Computed values

PBEsol ΔSCF on r2SCAN+rVV10 geometries gives a surface Hf atom (bonded to 3 O and 4 F, and to F of the adsorbate; 2.2 Å below the adsorbate-free surface's top heavy atom) beside intact adsorbed SiF4 on fluorinated (1̄11) surface of monoclinic HfO₂ with 18.3 F atoms per nm² (coverage 0.76 per nm²) (remark: its lab check passed, but had no case like this; the surface is metastable, as it has a lower form; its calibration, in a metal, may not carry over; less sure for a transition metal in a compound) a Hf 4f7/2 core-level binding energy (CLBE, from the surface's pre-adsorption vacuum level, aligned to one measured peak) of 24.35 eV.